DFT results

[r²SCAN+U] MgCu3Si4O12 [#51]: formation energy = -2.38 eV per atom
[r²SCAN+U] TcFe2O5 [#15]: formation energy = -1.71 eV per atom
[r²SCAN+rVV10] WTi2O7 [#2]: formation energy = -2.94 eV per atom
[DFT-r2SCAN] IrLa2CaO6 [#148]: formation energy = -2.77 eV per atom
[DFT-r2SCAN] Ir3Ca [#166]: formation energy = -0.32 eV per atom
[vdW-DF3-opt2] AcBiOTeS [P4/nmm]: formation energy = -1.77 eV per atom
[DFT-r2SCAN] Pt8ReO32PS6 [#81]: formation energy = -1.06 eV per atom
[r²SCAN+rVV10] Cu4SnTe4 [R3m]: formation energy = -0.08 eV per atom